Simulation summary

hybrid DFT (HSE06) predicts that C32H16Cl2N8Sn (space group P-1, triclinic) has a calculated smallest direct gap of 1.34 eV, a calculated band gap in the presence of spin-orbit coupling of 1.30 eV and a calculated Eg^dir (with SOC) of 1.34 eV.
DFT (r2SCAN) predicts that LaPd2B2C (space group I4/mmm, tetragonal) has a R at λ = 450 nm of 39 %, a R at λ = 550 nm of 40 %, a R at λ = 633 nm of 35 % and a R at λ = 650 nm of 34 %.
r²SCAN+rVV10 gives C11H8Fe2O7Te2 (space group P-1, triclinic) a calculated band gap Eg of 2.39 eV.
r²SCAN+rVV10 gives the francium lead chloride Fr2PbCl6 (space group Fm-3m, cubic) an electron DOS mass mde of 0.52 mₑ, an electron effective density of states (Nc) at 300 K of 9.5e+18 cm^-3, an E_CB2 − E_CB1 of 4.93 eV, an effective mass of a hole (m*h) of 3.0 mₑ, a hole DOS mass mdh of 10 mₑ and a Nv at 300 K of 8.2e+20 cm^-3.
r²SCAN+rVV10 gives C3H4KN7O (space group P2_1, monoclinic) a mean K Bader volume of 19.5 Å³, a mean C Bader volume of 7.1 Å³, a mean O Bader volume of 19.7 Å³, a mean N Bader volume of 13.9 Å³ and a mean H Bader volume of 2.8 Å³.
DFT (r2SCAN) predicts that ZnV2Se4 (space group I41/amd) has a d(log moment)/d(log volume) of 0.24 and an inverse volume compressibility of 76.0 GPa.
DFT (r2SCAN) gives Zr4GaC2P (space group P-6m2, hexagonal) a mean Zr Bader volume of 13.3 Å³, a mean Ga Bader volume of 25.7 Å³, a mean C Bader volume of 15.3 Å³ and a mean P Bader volume of 21.8 Å³.
DFT (r2SCAN) predicts that the La-Ag-Au compound La5Ag2Au (space group I4/mcm, tetragonal) has an E_form of -0.32 eV/atom.
DFT (r2SCAN) gives the Ru-In-Sn compound Ru2InSn (space group P4/mmm, tetragonal) a wavelength at the reflectance minimum of 440 nm and a minimum reflectance of the dip of 37 %.
r²SCAN+rVV10 gives LiTl2BiBr6 (space group P21/c) a mean Li Bader volume of 4.0 Å³, a mean Tl Bader volume of 31.2 Å³, a mean Bi Bader volume of 21.5 Å³ and a mean Br Bader volume of 37.0 Å³.
DFT (r2SCAN) gives the Sc-Pt compound ScPt8 (space group I4/mmm, tetragonal) a C_abs/V of a small sphere in water (400–700 nm) of 14 μm²/μm³ and a C_abs/V of a small sphere in water (700–1350 nm) of 3.2 μm²/μm³.
r²SCAN+rVV10 predicts that barium diselenite (space group C2/c, monoclinic) has a calculated band gap Eg of 3.42 eV.
DFT (r2SCAN) predicts that Ba6H8S (space group R-3, rhombohedral) has a transport spin polarization Pt of 100 %.
r²SCAN+U gives MnHf(AsO4)2 (space group I-4m2) a Hf quadrupolar coupling magnitude of 96.3 MHz and a maximum hafnium nuclear quadrupole resonance (NQR) frequency of 20.6 MHz.
DFT (r2SCAN) gives the uranium cobalt germanide U3Co4Ge7 (space group I4/mmm, tetragonal) a germanium 4s occupation number per atom of 1.3, a centroid of the occupied Ge 4s PDOS (EF = 0) of -8.75 eV, a germanium 4p occupation number per atom of 2.6 and a centroid of the occupied Ge 4p PDOS (EF = 0) of -3.26 eV.
DFT (r2SCAN) predicts that SrHfSiO5 (space group C2/c, monoclinic) has an electric field gradient (EFG) Vzz at strontium nuclei of 12.6 ×10²¹ V/m², a η of the EFG at Sr of 0.88, a Sr quadrupolar coupling magnitude of 93.2 MHz, a maximum strontium nuclear quadrupole resonance (NQR) frequency of 14.5 MHz, an electric field gradient (EFG) Vzz at hafnium nuclei of -43.7 ×10²¹ V/m² and a η of the EFG at Hf of 0.33.